At the LDA level, Sb2SeSI2 in Pmc21 (remark: doubtful) shows a hole conductivity effective mass (directional harmonic mean) of 0.727 m₀. According to vdW-DF-cx, TaNO in C2/m (remark: doubtful) has a hole conductivity effective mass (directional harmonic mean) of 1.097 m₀. According to rSCAN, SnGeSi2O8 in P1 (remark: doubtful) has a hole conductivity effective mass (directional harmonic mean) of 2.061 m₀. At the PBEsol level, HfZrSiGeO8 in I-4m2 shows a hole conductivity effective mass (directional harmonic mean) of 2.774 m₀. At the revPBE+D3(BJ) level, SrH4O3 in Pmc21 (remark: doubtful) shows a hole conductivity effective mass (directional harmonic mean) of 3.118 m₀. At the PBE+D3(BJ) level, In8Se5S3 in Cm shows a hole conductivity effective mass (directional harmonic mean) of 0.157 m₀. According to GLLB-SC, Cd2Zn2SeS3 in Fmm2 has a hole conductivity effective mass (directional harmonic mean) of 0.363 m₀. According to rev-vdW-DF2, GaAlSeS2 in Cm (remark: doubtful) has a hole conductivity effective mass (directional harmonic mean) of 0.892 m₀. According to PBE+D3(BJ), a two-dimensional crystal of BiNbC2 in R3m (1 layer) has a hole conductivity effective mass (directional harmonic mean) of 0.685 m₀. At the LDA level, a two-dimensional crystal of 3R-indium monoselenide (2 layers) shows a hole conductivity effective mass (directional harmonic mean) of 1.723 m₀. At the rVV10 level, Mg4SnGeSi2N8 in P1 shows a hole conductivity effective mass (directional harmonic mean) of 1.732 m₀. At the PBE level, Na4Au2SbAs in Amm2 shows a hole conductivity effective mass (directional harmonic mean) of 0.296 m₀, a polycrystalline shear modulus in the Voigt-Reuss-Hill approximation of 13.63 GPa, a Hill-averaged Young's modulus of 35.07 GPa, a maximum zone-centre phonon frequency ω_max of the modelled cell of 210.5 1/cm, a mixing enthalpy with respect to Cmcm Na2AuSb and Cmcm Na2AuAs of 4.382 meV atom⁻¹ and a Poisson's ratio νH in the Hill approximation of 0.287. According to LDA, CdZnMoWO8 in P2 (remark: doubtful) has a hole conductivity effective mass (directional harmonic mean) of 1.044 m₀. At the PBEsol+D3 level, MgZn4S5 in I-4 shows a hole conductivity effective mass (directional harmonic mean) of 0.413 m₀. At the PBEsol level, NaAg3Ge2S6 in P1 (remark: doubtful) shows a hole conductivity effective mass (directional harmonic mean) of 3.216 m₀. At the PBE+D3(BJ) level, Li3PSe3S in Cm shows a hole conductivity effective mass (directional harmonic mean) of 0.928 m₀ and a mixing enthalpy with respect to I-42m Li3PS4 and I-42m Li3PSe4 of 0.721 meV atom⁻¹.